First-principles data

TaW (Pmm2); rev-vdW-DF2 (remark: doubtful: the average over energy may be far from the value at the Fermi level itself, and can even change the other way); average DOS within approximately ±0.2 eV of the Fermi level 0.916 states/eV per atom
TaIrRhNi (Pmmm); GGA-PBEsol; wavenumber of the lowest-lying optical phonon at the Brillouin zone centre (negative if imaginary) 119.6 cm⁻¹; electron-phonon coupling strength λ 0.281; electron mean free path at 300 K 6.853 nm